Calculated properties

formula	symmetry	system	theory	remark	result
Pb2Sn4S3Se3	Pm	-1.5% uniaxial strain along [001]	rSCAN	-	volume 27 Å³/atom
Pt2MoSi3	Pmc2_1, No. 26	-	DFT-LDA	-	energy of formation -0.7 eV/atom
ZrGe2SiO8	C2	C2 order with 100% unlike pairs	SevenNet-0 (machine-learned potential)	-	volume 18 Å³/atom
V2InC	P63/mmc	+3% uniaxial strain along [1-100]	MACE-MPA-0 (machine-learned potential)	-	volume 14 Å³/atom
In4AsSb2P	Pm, No. 6	-	PET-OMat-S (machine-learned potential)	-	energy of formation -0.1 eV/atom
AlB5As6	Amm2, No. 38	-	PBE+D3(BJ)	-	volume 19 Å³/atom
MoSnS2Se2	P3m1, No. 156	+0.8% (0001) biaxial strain	r2SCAN+rVV10	-	computed band gap 0.0 eV
wurtzite aluminium phosphide	P6_3mc, No. 186	-2.4% (11-20) biaxial strain	GFN1-xTB (tight binding)	-	energy relative to the unstrained cell 10.69 meV/atom; mean in-plane stress, positive in tension -3.320 GPa
Ni3Co3FeMn	P4mm, No. 99	uniaxial [110] strain of +1%	MEAM (force field)	-	energy relative to the unstrained cell 0.766 meV/atom; uniaxial stress, positive in tension 2.154 GPa
PdPtCoMn	Pmmm, No. 47	-	DFT-LDA	-	computed band gap 0.0 eV
TiSiO4	F-43m	at 4 GPa	BLYP	-	volume 21 Å³/atom
MoTiS4	P-6m2, No. 187	-	optB88-vdW	doubtful	density of states within about 0.2 eV of the Fermi level 0.180 states/eV per atom
aluminium antimonate (AlSbO4)	P3_121, No. 152	pressurized to 1.5 GPa	DFT (PBE)	-	volume 15 Å³/atom
HfSnS2Se2	-	sheet	DFT (PBEsol)	-	energy of formation -0.9 eV/atom
Sr3Al3Si2TaO14	P321, No. 150	-	DFT (PBE)	doubtful	hole mass (harmonic mean over directions) 2.815 m_e
Cr3VB3C	Amm2, No. 38	-1.6% (001) biaxial strain	DFT (PBEsol)	-	longest distance from V to its first shell of neighbours 2.302 Å; strain normal to the (001) plane 1.055 %